Simulation summary

Within r²SCAN, tetragonal ZrGeO₄ (I4₁/amd) is found to have a bulk modulus of 212 GPa. Measurements on ZrGeO4 (I41/a) find a bulk modulus of 238 GPa.